Relaxed structures from a DFT study of B2H6 adsorbed on GaN(0001), with OH on three in four of the top Ga atoms and H2O on the rest

They can include metastable forms and reference structures, such as a clean host or a free molecule. Learned potentials proposed many of the starting structures, and made any amorphous part.

A slab (B2Ga48H30N48O12), relaxed in r2SCAN+rVV10 with the first 57 atoms held:
140
Lattice="11.0056 0 0 -5.5028 9.5311 0 0 0 33" pbc="T T F"
H 1.828 0.011 5
H -0.904 1.588 5.001
H 1.827 3.166 5.001
H 7.331 3.188 5
H 4.599 4.765 5.001
H 7.33 6.343 5
H 1.828 6.365 5.001
H -0.904 7.942 5.001
H 1.827 9.52 5.001
N 7.339 0.003 6.021
N 4.586 1.588 5.954
N 10.085 1.588 6.021
N 1.836 3.18 6.021
N 7.339 3.174 6.02
N -0.917 4.766 5.954
N 4.582 4.765 6.021
N -3.667 6.357 6.02
N 1.836 6.351 6.021
N -0.921 7.942 6.021
N 4.586 7.942 5.954
N -3.667 9.528 6.02
Ga 3.708 0.068 6.604
Ga 0.917 1.588 6.64
Ga 6.341 1.589 6.604
Ga 3.708 3.109 6.604
Ga -1.795 3.245 6.604
Ga 0.839 4.766 6.604
Ga 6.42 4.765 6.64
Ga -1.795 6.286 6.604
Ga 3.708 6.422 6.604
Ga 0.917 7.942 6.64
Ga 6.342 7.943 6.604
Ga 3.708 9.463 6.603
N 3.668 0 8.56
N 9.171 0 8.56
N 0.917 1.589 8.56
N 6.42 1.589 8.56
N -1.834 3.177 8.56
N 3.668 3.177 8.56
N 0.917 4.766 8.56
N 6.42 4.766 8.56
N -1.834 6.354 8.56
N 3.668 6.354 8.56
N -4.586 7.943 8.56
N 0.917 7.943 8.56
Ga 1.834 0 9.198
Ga 7.337 0 9.198
Ga -0.917 1.589 9.198
Ga 4.586 1.589 9.198
Ga 1.834 3.177 9.198
Ga 7.337 3.177 9.198
Ga -0.917 4.766 9.198
Ga 4.586 4.766 9.198
Ga -3.668 6.354 9.198
Ga 1.834 6.354 9.198
Ga -0.917 7.943 9.198
Ga 4.586 7.943 9.198
N -0.913 1.601 11.132
N 1.835 3.173 11.143
N 7.336 3.163 11.144
N -0.917 4.775 11.141
N 4.586 4.769 11.143
N 7.338 6.34 11.133
N 1.828 6.357 11.142
N -0.912 7.941 11.145
N 4.585 7.955 11.135
N -3.667 9.524 11.13
N 4.589 1.591 11.154
N 1.823 9.529 11.151
Ga 9.167 0.021 11.772
Ga 0.919 1.575 11.777
Ga 6.418 1.584 11.826
Ga -1.83 3.19 11.79
Ga 3.67 3.178 11.785
Ga 0.913 4.765 11.787
Ga 6.427 4.752 11.784
Ga -1.838 6.358 11.804
Ga 3.665 6.369 11.765
Ga -4.58 7.931 11.768
Ga 0.914 7.939 11.818
Ga -1.835 9.527 11.789
N 9.178 0.04 13.707
N 0.931 1.565 13.707
N -1.827 3.202 13.723
N 6.42 4.732 13.718
N 0.92 4.755 13.733
N -1.855 6.36 13.747
N 3.676 6.388 13.71
N 6.423 7.918 13.7
N -1.844 9.528 13.721
N 6.412 1.573 13.802
N 3.668 3.198 13.753
N 0.917 7.923 13.771
Ga 1.821 3.163 14.303
Ga 4.597 4.792 14.283
Ga 4.598 7.982 14.268
Ga -0.9 1.623 14.361
Ga 4.557 1.578 14.392
Ga 7.36 3.165 14.403
Ga -0.917 4.781 14.402
Ga 1.847 6.336 14.388
Ga 7.317 6.337 14.385
Ga -0.936 7.945 14.4
Ga -3.67 9.506 14.371
Ga 1.856 9.508 14.406
O 4.204 1.64 16.205
O -0.617 1.799 16.169
O 1.849 2.864 16.224
O 7.665 3.333 16.212
O -0.689 5.076 16.198
O 4.567 5.068 16.202
O 2.186 6.091 16.186
O 6.955 6.231 16.198
O -1.014 8.192 16.215
O 4.666 8.235 16.188
O -3.961 9.367 16.191
O 2.249 9.404 16.203
H 2.654 2.286 16.415
H 0.998 2.385 16.449
H 3.679 5.527 16.405
H 5.37 5.646 16.406
H 5.529 8.74 16.386
H 3.85 8.761 16.432
H 7.361 5.412 16.529
H 4.268 0.743 16.572
H 9.588 2.141 16.59
H 1.442 5.637 16.609
H -3.321 8.746 16.57
H -1.285 4.534 16.727
H -0.944 7.335 16.659
H 1.553 8.969 16.709
H 7.069 2.819 16.77
H 4.946 3.152 18.04
H 6.38 1.723 18.387
H 6.255 4.58 18.699
B 5.385 2.205 18.834
B 5.311 3.935 19.029
H 4.472 1.52 19.169
H 4.337 4.444 19.483
H 5.709 2.986 19.847

A slab (B2Ga48H30N48O12), relaxed in r2SCAN+rVV10 with the first 57 atoms held:
140
Lattice="11.0056 0 0 -5.5028 9.5311 0 0 0 33" pbc="T T F"
H 1.828 0.011 5
H -0.904 1.588 5.001
H 1.827 3.166 5.001
H 7.331 3.188 5
H 4.599 4.765 5.001
H 7.33 6.343 5
H 1.828 6.365 5.001
H -0.904 7.942 5.001
H 1.827 9.52 5.001
N 7.339 0.003 6.021
N 4.586 1.588 5.954
N 10.085 1.588 6.021
N 1.836 3.18 6.021
N 7.339 3.174 6.02
N -0.917 4.766 5.954
N 4.582 4.765 6.021
N -3.667 6.357 6.02
N 1.836 6.351 6.021
N -0.921 7.942 6.021
N 4.586 7.942 5.954
N -3.667 9.528 6.02
Ga 3.708 0.068 6.604
Ga 0.917 1.588 6.64
Ga 6.341 1.589 6.604
Ga 3.708 3.109 6.604
Ga -1.795 3.245 6.604
Ga 0.839 4.766 6.604
Ga 6.42 4.765 6.64
Ga -1.795 6.286 6.604
Ga 3.708 6.422 6.604
Ga 0.917 7.942 6.64
Ga 6.342 7.943 6.604
Ga 3.708 9.463 6.603
N 3.668 0 8.56
N 9.171 0 8.56
N 0.917 1.589 8.56
N 6.42 1.589 8.56
N -1.834 3.177 8.56
N 3.668 3.177 8.56
N 0.917 4.766 8.56
N 6.42 4.766 8.56
N -1.834 6.354 8.56
N 3.668 6.354 8.56
N -4.586 7.943 8.56
N 0.917 7.943 8.56
Ga 1.834 0 9.198
Ga 7.337 0 9.198
Ga -0.917 1.589 9.198
Ga 4.586 1.589 9.198
Ga 1.834 3.177 9.198
Ga 7.337 3.177 9.198
Ga -0.917 4.766 9.198
Ga 4.586 4.766 9.198
Ga -3.668 6.354 9.198
Ga 1.834 6.354 9.198
Ga -0.917 7.943 9.198
Ga 4.586 7.943 9.198
N -0.913 1.603 11.134
N 1.836 3.173 11.144
N 7.336 3.163 11.143
N -0.916 4.774 11.143
N 4.586 4.77 11.141
N 7.34 6.342 11.133
N 1.828 6.355 11.142
N -0.913 7.942 11.145
N 4.585 7.955 11.136
N -3.667 9.526 11.131
N 1.825 9.526 11.149
N 4.588 1.591 11.152
Ga 9.168 0.021 11.773
Ga 0.919 1.577 11.779
Ga 6.418 1.58 11.82
Ga -1.833 3.191 11.794
Ga 3.672 3.178 11.785
Ga 0.913 4.763 11.791
Ga 6.427 4.754 11.78
Ga -1.835 6.358 11.803
Ga 3.664 6.369 11.765
Ga -4.579 7.932 11.768
Ga 0.914 7.937 11.817
Ga -1.835 9.528 11.791
N 3.659 -0.001 13.726
N 9.18 0.041 13.709
N 0.93 1.568 13.711
N -1.835 3.203 13.732
N 6.42 4.739 13.712
N 0.919 4.751 13.741
N -1.849 6.36 13.746
N 3.675 6.388 13.71
N 6.425 7.919 13.7
N 6.412 1.565 13.788
N 3.673 3.198 13.752
N 0.917 7.92 13.767
Ga 1.828 3.161 14.306
Ga 4.599 4.794 14.282
Ga 4.598 7.981 14.266
Ga -0.901 1.625 14.362
Ga 4.565 1.578 14.39
Ga 7.348 3.164 14.395
Ga -0.922 4.78 14.41
Ga 1.848 6.335 14.393
Ga 7.325 6.337 14.379
Ga -0.934 7.947 14.4
Ga -3.67 9.508 14.372
Ga 1.855 9.505 14.403
O 4.254 1.675 16.211
O -0.615 1.837 16.164
O 1.921 2.857 16.225
O 7.544 3.245 16.217
O -0.766 5.117 16.207
O 4.636 5.072 16.198
O 2.205 6.109 16.187
O 6.981 6.252 16.199
O -1.007 8.172 16.217
O 4.685 8.225 16.187
O 2.229 9.341 16.202
O -3.957 9.38 16.195
H 2.767 2.314 16.401
H 3.774 5.536 16.435
H 5.462 5.634 16.386
H 3.862 8.728 16.447
H 5.542 8.74 16.387
H 1.11 2.344 16.481
H 4.321 0.788 16.599
H 9.577 2.092 16.619
H 7.497 5.518 16.568
H 1.457 5.679 16.626
H -0.972 7.306 16.65
H -3.317 8.759 16.572
H 6.741 2.974 16.68
H 1.559 8.818 16.659
H -1.053 4.379 16.756
H 8.036 1.444 18.084
H 9.358 0.066 18.828
H 9.247 2.939 18.794
B 8.314 0.592 19.046
B 8.245 2.335 19.023
H 7.222 2.899 19.247
H 1.829 9.496 19.285
H 8.478 1.488 20

A slab (B2Ga48H30N48O12), relaxed in r2SCAN+rVV10 with the first 57 atoms held:
140
Lattice="11.0056 0 0 -5.5028 9.5311 0 0 0 33" pbc="T T F"
H 1.828 0.011 5
H -0.904 1.588 5.001
H 1.827 3.166 5.001
H 7.331 3.188 5
H 4.599 4.765 5.001
H 7.33 6.343 5
H 1.828 6.365 5.001
H -0.904 7.942 5.001
H 1.827 9.52 5.001
N 7.339 0.003 6.021
N 4.586 1.588 5.954
N 10.085 1.588 6.021
N 1.836 3.18 6.021
N 7.339 3.174 6.02
N -0.917 4.766 5.954
N 4.582 4.765 6.021
N -3.667 6.357 6.02
N 1.836 6.351 6.021
N -0.921 7.942 6.021
N 4.586 7.942 5.954
N -3.667 9.528 6.02
Ga 3.708 0.068 6.604
Ga 0.917 1.588 6.64
Ga 6.341 1.589 6.604
Ga 3.708 3.109 6.604
Ga -1.795 3.245 6.604
Ga 0.839 4.766 6.604
Ga 6.42 4.765 6.64
Ga -1.795 6.286 6.604
Ga 3.708 6.422 6.604
Ga 0.917 7.942 6.64
Ga 6.342 7.943 6.604
Ga 3.708 9.463 6.603
N 3.668 0 8.56
N 9.171 0 8.56
N 0.917 1.589 8.56
N 6.42 1.589 8.56
N -1.834 3.177 8.56
N 3.668 3.177 8.56
N 0.917 4.766 8.56
N 6.42 4.766 8.56
N -1.834 6.354 8.56
N 3.668 6.354 8.56
N -4.586 7.943 8.56
N 0.917 7.943 8.56
Ga 1.834 0 9.198
Ga 7.337 0 9.198
Ga -0.917 1.589 9.198
Ga 4.586 1.589 9.198
Ga 1.834 3.177 9.198
Ga 7.337 3.177 9.198
Ga -0.917 4.766 9.198
Ga 4.586 4.766 9.198
Ga -3.668 6.354 9.198
Ga 1.834 6.354 9.198
Ga -0.917 7.943 9.198
Ga 4.586 7.943 9.198
N -0.912 1.601 11.132
N 1.836 3.173 11.143
N 7.336 3.164 11.145
N -0.916 4.775 11.141
N 4.586 4.769 11.142
N 7.338 6.341 11.133
N 1.828 6.356 11.141
N -0.913 7.942 11.144
N 4.585 7.955 11.136
N -3.666 9.525 11.131
N 4.59 1.591 11.154
N 1.824 9.528 11.151
Ga 9.168 0.021 11.772
Ga 0.919 1.576 11.778
Ga 6.418 1.583 11.827
Ga -1.83 3.191 11.791
Ga 3.671 3.178 11.786
Ga 0.913 4.764 11.787
Ga 6.426 4.753 11.782
Ga -1.838 6.358 11.803
Ga 3.664 6.368 11.764
Ga -4.579 7.932 11.767
Ga 0.913 7.938 11.815
Ga -1.835 9.528 11.792
N 9.178 0.04 13.708
N 0.931 1.566 13.709
N -1.827 3.203 13.724
N 6.418 4.735 13.716
N 0.921 4.754 13.734
N -1.854 6.36 13.746
N 3.675 6.388 13.709
N 6.424 7.92 13.699
N -1.843 9.529 13.726
N 6.414 1.572 13.804
N 3.669 3.198 13.752
N 0.916 7.921 13.765
Ga 1.823 3.162 14.306
Ga 4.596 4.791 14.286
Ga 4.598 7.981 14.265
Ga -0.899 1.624 14.362
Ga 4.559 1.579 14.4
Ga 7.358 3.168 14.397
Ga -0.916 4.782 14.403
Ga 1.847 6.336 14.388
Ga 7.318 6.339 14.382
Ga -0.935 7.945 14.401
Ga -3.668 9.508 14.371
Ga 1.855 9.504 14.402
O 4.216 1.672 16.211
O -0.652 1.811 16.175
O 1.882 2.867 16.224
O 7.665 3.336 16.207
O -0.681 5.082 16.198
O 4.583 5.074 16.201
O 2.181 6.105 16.188
O 6.971 6.232 16.198
O -1.001 8.177 16.217
O 4.675 8.228 16.187
O 2.216 9.343 16.205
O -3.972 9.375 16.192
H 2.712 2.31 16.411
H 3.704 5.531 16.416
H 5.388 5.65 16.401
H 3.855 8.741 16.433
H 5.537 8.741 16.382
H 9.584 2.274 16.537
H 1.05 2.376 16.469
H 7.386 5.413 16.518
H 4.31 0.794 16.61
H 1.438 5.646 16.607
H -0.94 7.312 16.648
H -3.328 8.765 16.581
H 1.548 8.805 16.649
H -1.275 4.556 16.745
H 7.015 2.892 16.765
H 8.417 1.1 18.15
H 6.51 1.785 18.479
B 7.359 1.078 18.926
H 9.178 2.85 18.875
B 8.963 1.716 19.172
H 1.619 9.482 19.223
H 9.811 1.021 19.629
H 7.913 1.679 19.962

A slab (B2Ga48H30N48O12), relaxed in r2SCAN+rVV10 with the first 57 atoms held:
140
Lattice="11.0056 0 0 -5.5028 9.5311 0 0 0 33" pbc="T T F"
H 1.828 0.011 5
H -0.904 1.588 5.001
H 1.827 3.166 5.001
H 7.331 3.188 5
H 4.599 4.765 5.001
H 7.33 6.343 5
H 1.828 6.365 5.001
H -0.904 7.942 5.001
H 1.827 9.52 5.001
N 7.339 0.003 6.021
N 4.586 1.588 5.954
N 10.085 1.588 6.021
N 1.836 3.18 6.021
N 7.339 3.174 6.02
N -0.917 4.766 5.954
N 4.582 4.765 6.021
N -3.667 6.357 6.02
N 1.836 6.351 6.021
N -0.921 7.942 6.021
N 4.586 7.942 5.954
N -3.667 9.528 6.02
Ga 3.708 0.068 6.604
Ga 0.917 1.588 6.64
Ga 6.341 1.589 6.604
Ga 3.708 3.109 6.604
Ga -1.795 3.245 6.604
Ga 0.839 4.766 6.604
Ga 6.42 4.765 6.64
Ga -1.795 6.286 6.604
Ga 3.708 6.422 6.604
Ga 0.917 7.942 6.64
Ga 6.342 7.943 6.604
Ga 3.708 9.463 6.603
N 3.668 0 8.56
N 9.171 0 8.56
N 0.917 1.589 8.56
N 6.42 1.589 8.56
N -1.834 3.177 8.56
N 3.668 3.177 8.56
N 0.917 4.766 8.56
N 6.42 4.766 8.56
N -1.834 6.354 8.56
N 3.668 6.354 8.56
N -4.586 7.943 8.56
N 0.917 7.943 8.56
Ga 1.834 0 9.198
Ga 7.337 0 9.198
Ga -0.917 1.589 9.198
Ga 4.586 1.589 9.198
Ga 1.834 3.177 9.198
Ga 7.337 3.177 9.198
Ga -0.917 4.766 9.198
Ga 4.586 4.766 9.198
Ga -3.668 6.354 9.198
Ga 1.834 6.354 9.198
Ga -0.917 7.943 9.198
Ga 4.586 7.943 9.198
N -0.913 1.601 11.132
N 1.836 3.173 11.143
N 7.337 3.163 11.144
N -0.917 4.775 11.141
N 4.586 4.769 11.142
N 7.339 6.341 11.133
N 1.828 6.357 11.141
N -0.912 7.941 11.145
N 4.585 7.955 11.135
N -3.666 9.525 11.13
N 4.59 1.591 11.154
N 1.824 9.528 11.151
Ga 9.168 0.021 11.772
Ga 0.919 1.575 11.777
Ga 6.419 1.583 11.827
Ga -1.831 3.19 11.791
Ga 3.67 3.178 11.785
Ga 0.913 4.765 11.787
Ga 6.428 4.753 11.783
Ga -1.837 6.358 11.803
Ga 3.664 6.369 11.764
Ga -4.579 7.931 11.767
Ga 0.914 7.938 11.818
Ga -1.835 9.528 11.79
N 9.178 0.04 13.707
N 0.931 1.566 13.708
N -1.827 3.202 13.726
N 6.42 4.734 13.716
N 0.92 4.755 13.733
N -1.853 6.36 13.747
N 3.675 6.389 13.708
N 6.424 7.919 13.7
N -1.843 9.529 13.723
N 6.413 1.572 13.803
N 3.669 3.198 13.754
N 0.917 7.922 13.771
Ga 1.821 3.163 14.301
Ga 4.597 4.793 14.28
Ga 4.598 7.982 14.267
Ga -0.9 1.623 14.361
Ga 4.559 1.579 14.393
Ga 7.359 3.167 14.403
Ga -0.917 4.781 14.403
Ga 1.848 6.335 14.39
Ga 7.319 6.338 14.383
Ga -0.935 7.946 14.4
Ga -3.669 9.507 14.37
Ga 1.857 9.506 14.408
O 4.215 1.651 16.209
O -0.62 1.8 16.169
O 1.853 2.854 16.224
O 7.661 3.324 16.213
O -0.696 5.08 16.199
O 4.593 5.07 16.194
O 2.194 6.093 16.186
O 6.97 6.23 16.2
O -1.012 8.182 16.216
O 4.668 8.232 16.188
O -3.954 9.371 16.192
O 2.252 9.381 16.203
H 2.653 2.264 16.401
H 3.716 5.529 16.416
H 5.405 5.639 16.397
H 5.526 8.742 16.387
H 3.846 8.752 16.429
H 0.999 2.379 16.452
H 7.402 5.423 16.526
H 4.293 0.759 16.587
H 9.576 2.114 16.597
H 1.451 5.646 16.618
H -3.312 8.751 16.568
H -1.255 4.502 16.73
H -0.949 7.32 16.653
H 1.568 8.915 16.698
H 6.985 2.917 16.767
H 4.06 3.134 18.153
H 5.987 3.573 18.619
B 5.057 2.919 18.975
H 3.402 4.86 19.002
H 5.161 1.754 19.187
B 3.512 3.693 19.206
H 2.59 3.033 19.565
H 4.52 3.5 20.029

A slab (B2Ga48H30N48O12), relaxed in r2SCAN+rVV10 with the first 57 atoms held:
140
Lattice="11.0056 0 0 -5.5028 9.5311 0 0 0 33" pbc="T T F"
H 1.828 0.011 5
H -0.904 1.588 5.001
H 1.827 3.166 5.001
H 7.331 3.188 5
H 4.599 4.765 5.001
H 7.33 6.343 5
H 1.828 6.365 5.001
H -0.904 7.942 5.001
H 1.827 9.52 5.001
N 7.339 0.003 6.021
N 4.586 1.588 5.954
N 10.085 1.588 6.021
N 1.836 3.18 6.021
N 7.339 3.174 6.02
N -0.917 4.766 5.954
N 4.582 4.765 6.021
N -3.667 6.357 6.02
N 1.836 6.351 6.021
N -0.921 7.942 6.021
N 4.586 7.942 5.954
N -3.667 9.528 6.02
Ga 3.708 0.068 6.604
Ga 0.917 1.588 6.64
Ga 6.341 1.589 6.604
Ga 3.708 3.109 6.604
Ga -1.795 3.245 6.604
Ga 0.839 4.766 6.604
Ga 6.42 4.765 6.64
Ga -1.795 6.286 6.604
Ga 3.708 6.422 6.604
Ga 0.917 7.942 6.64
Ga 6.342 7.943 6.604
Ga 3.708 9.463 6.603
N 3.668 0 8.56
N 9.171 0 8.56
N 0.917 1.589 8.56
N 6.42 1.589 8.56
N -1.834 3.177 8.56
N 3.668 3.177 8.56
N 0.917 4.766 8.56
N 6.42 4.766 8.56
N -1.834 6.354 8.56
N 3.668 6.354 8.56
N -4.586 7.943 8.56
N 0.917 7.943 8.56
Ga 1.834 0 9.198
Ga 7.337 0 9.198
Ga -0.917 1.589 9.198
Ga 4.586 1.589 9.198
Ga 1.834 3.177 9.198
Ga 7.337 3.177 9.198
Ga -0.917 4.766 9.198
Ga 4.586 4.766 9.198
Ga -3.668 6.354 9.198
Ga 1.834 6.354 9.198
Ga -0.917 7.943 9.198
Ga 4.586 7.943 9.198
N -0.918 1.589 11.138
N 4.585 1.597 11.142
N 1.835 3.173 11.147
N 7.335 3.165 11.133
N -0.913 4.767 11.139
N 4.585 4.776 11.143
N 7.341 6.343 11.134
N -0.907 7.948 11.136
N 4.577 7.948 11.15
N -3.67 9.528 11.13
N 1.831 9.526 11.145
N 1.832 6.353 11.154
Ga 3.67 0.004 11.775
Ga 9.161 0.012 11.807
Ga 0.913 1.579 11.78
Ga 6.417 1.579 11.806
Ga -1.837 3.18 11.782
Ga 3.676 3.185 11.791
Ga 6.424 4.748 11.776
Ga 0.914 4.761 11.794
Ga -1.823 6.361 11.773
Ga 3.665 6.36 11.803
Ga 0.919 7.946 11.818
Ga 6.421 7.936 11.759
N 3.664 0.009 13.702
N 0.924 1.567 13.716
N 6.405 1.574 13.745
N -1.837 3.187 13.71
N 3.677 3.209 13.747
N 6.433 4.742 13.705
N -1.824 6.367 13.714
N 6.429 7.92 13.699
N 9.168 0.023 13.76
N 0.911 4.743 13.757
N 3.667 6.374 13.772
N 0.915 7.937 13.759
Ga 1.84 3.154 14.304
Ga -3.656 6.334 14.263
Ga 4.601 7.969 14.316
Ga -3.655 9.517 14.346
Ga -0.908 1.619 14.378
Ga 4.575 1.592 14.369
Ga 7.348 3.148 14.386
Ga -0.939 4.766 14.368
Ga 4.618 4.786 14.383
Ga 1.822 6.346 14.388
Ga -0.926 7.966 14.376
Ga 7.325 0.003 14.487
H 1.824 9.523 16.033
O 4.257 1.662 16.194
O -0.624 1.919 16.172
O 1.97 2.847 16.223
O 7.59 3.079 16.2
O 5.019 4.89 16.182
O -1.043 5.059 16.2
O 7.35 6.096 16.202
O 1.874 6.176 16.23
O 4.999 8.084 16.177
O -1.203 8.203 16.181
O -3.837 9.353 16.186
H 2.832 2.299 16.376
H -2.856 5.558 16.432
H 6.503 5.582 16.407
H 5.873 8.625 16.356
H 1.175 2.331 16.502
H 1.069 5.732 16.538
H -3.066 8.848 16.501
H 4.339 0.769 16.565
H 9.536 2.053 16.625
H 6.753 2.94 16.661
H -1.011 4.206 16.652
H 4.271 5.12 16.744
H -0.932 7.439 16.703
H 4.3 8.129 16.893
H 2.49 7.184 17.269
O 3.02 7.848 17.812
H 7.917 0.522 18.08
B 2.245 8.744 18.504
H 1.073 8.574 18.652
H 9.685 0.796 19.01
B 8.518 0.653 19.199
H 2.809 9.035 19.726
H 7.868 1.42 19.833
